Calculated properties

revPBE predicts that a thin film exposing the (110) face of GaSb (approximately 9 Å thick, with N on the outermost Sb sites) has an E<sub>vac</sub> − E<sub>F</sub> of 4.64 eV.
r2SCAN meta-GGA predicts that the (110) zincblende AlAs surface (d<sub>slab</sub> = 4.1 Å) has an electron affinity χ of 3.64 eV. Experimentally, AlAs (zincblende, F-43m) has an electron affinity of 3.5 eV (298 K).
PET-OMAD-S (machine-learned potential) predicts that Ba<sub>2</sub>InBi (Amm2) has a V/N of 39.6 Å³/atom.
DFT-LDA gives a two-dimensional crystal of WMoO<sub>6</sub> (Amm2) (number of layers: 2) a cleaving energy of 0.41 J m⁻².
RPBE gives Ta2NbSi6 (C222) a density of states within about 0.2 eV of the Fermi energy of 0.367 states/eV per atom.
DFT (PBE) gives the (110) surface of LiF (Fm-3m) (15.6 Å film) an electron affinity χ of 1.04 eV. In the lab, LiF (Fm-3m) shows an electron affinity of 1 eV (nanostructure, 15 nm nanocrystalline film on Si(001), not epitaxial, (e).
DFT (PBEsol) gives the (11-20) KCaCO<sub>3</sub>F surface (P-6m2) (d<sub>slab</sub> = 5.1 Å) a mean nearest-neighbor separation of 1.772 Å, a geometric slab thickness excluding atomic radii of 4.461 Å and a shortest nearest-neighbor distance of 1.263 Å.
PBE0@PBE predicts that the (010) Zn<sub>2</sub>SSe surface (Pmc2<sub>1</sub>) (d<sub>slab</sub> = 13.4 Å) has a valence band maximum below the vacuum level of 6.73 eV.
WC predicts that the (11-20) α-Tl surface (d<sub>slab</sub> = 10.3 Å) (remark: doubtful) has a density of states within about 0.2 eV of the Fermi energy of 0.546 states/eV per atom.
DFT-LDA gives the (110) TiCo<sub>2</sub>Mn surface (Fm-3m) (d<sub>slab</sub> = 8.0 Å) an E<sub>surf</sub> of 2.59 J m⁻².
HSE06@PBE predicts that the (11-20) surface of Ga2AlP3 (P3m1) (3.8 Å film) has an electron affinity χ of 3.46 eV.
DFT (PBE) predicts that the (110) ScNbGa<sub>2</sub> surface (P4/mmm) (d<sub>slab</sub> = 4.1 Å) has an E<sub>vac</sub> − E<sub>F</sub> of 3.63 eV.